DFT results

## Mn2ZnC (R3m), (11-20) surface, 8.4 Å film
PBEsol results
work function: 4.20 eV

## La3Zn2Sn2 (100) surface (Immm, orthorhombic), t_film = 8.9 Å
HSE06 results
remark: doubtful: it includes the strain energy of another functional's geometry
surface energy σ: 1.09 J m⁻²

## FeNiB (Pnma, orthorhombic)
LDA results
electronic DOS in a window of about ±0.4 eV centered on the Fermi energy: 0.663 states/eV per atom
spin polarization near EF: -40.54 %
largest on-site spin moment: 2.201 Bohr magnetons

## Ba2MgZn3Ga4 (P-4m2, tetragonal)
r²SCAN results
electronic DOS in a window of about ±0.4 eV centered on the Fermi energy: 0.486 states/eV per atom

## Ga8As5Sb3 (Pmm2), neutral Ga vacancy (site 3 of 6), 32-atom cell
r²SCAN results
average nearest-neighbor outward relaxation at the defect site: -0.141 Å
maximum displacement of a host atom from its unrelaxed position: 0.181 Å

## CuAgSn2Zn2Mn2Se8 (C2, monoclinic)
SevenNet-0 (machine-learned potential) results
formation enthalpy: -0.43 eV atom⁻¹

## Ba2PtCu (R3m), Zr substituting for Ba (site 1 of 2), 1 in 14
rev-vdW-DF2 results
electronic DOS in a window of about ±0.4 eV centered on the Fermi energy: 0.775 states/eV per atom

## SrZn4Si3 (P4/mmm, tetragonal), neutral vacancy on the Zn sublattice (V_Zn), 32-atom simulation cell, with respect to the elemental phases
MACE-MPA-0 (machine-learned potential) results
ΔEf: 0.46 eV

## ordered Si0.5Sn0.5 (Fmmm, orthorhombic)
HSE06 results
electronic DOS in a window of about ±0.4 eV centered on the Fermi energy: 0.043 states/eV per atom

## LaRhGa5 (P4/mmm, tetragonal), Zn atom occupying a Ga lattice site (Zn_Ga) (12-fold site), on 1 of 20 sublattice sites
PBEsol results
substitution energy: 0.41 eV

## tetragonal TlS (I4/mcm), Ge substituting for Tl (4-fold site), 1 in 16
r²SCAN results
substitution energy: -0.23 eV

## Pt2Pd7 (11-20) surface (P-31m, trigonal), t_film = 7.1 Å
r²SCAN results
work function: 5.12 eV

## TiAu3Zn2 (P4/mmm), (110) surface, 10.8 Å film
PBEsol results
magnetic moment: 0.10 μB per atom

## CuPt-ordered In0.5Ga0.5Sb (11-20) surface, t_film = 8.9 Å
LDA results
remark: doubtful: it includes the strain energy of another functional's geometry
surface energy σ: 0.53 J m⁻²

## Fe2AlSi (P4/mmm, tetragonal), Mn atom occupying a Fe lattice site (Mn_Fe), on 1 of 16 sublattice sites
r²SCAN results
remark: doubtful
substitution energy: -0.51 eV

## Cs2BaI4 (001) surface (C2/m, monoclinic), t_film = 9.3 Å
LDA results
ionization potential: 5.57 eV